[r2SCAN+rVV10] nitrogen-doped polar orthorhombic ZrO2 (space group Pca2_1), N on 3.12% of anion sites, compensating V_O on 1.56% of O sites, zero stress, Zr32O61N2 supercell, lowest-energy unconstrained polarization switching path found for 32 formula units: volume per cation site (at the transition state) = 33.94 Å³, computed band gap (at the transition state) = 3.87 eV
[r2SCAN+rVV10] gadolinium-doped wurtzite AlN (33.3% of cation sites), unstressed, one Al32Gd16N48 SQS, +P to −P along the lowest unconstrained path located, 48 f.u. switched (remark: 4f levels left out): volume per cation site (at the transition state) = 25.87 Å³, c/a ratio (at the transition state) = 1.585, computed band gap (at the transition state) = 2.89 eV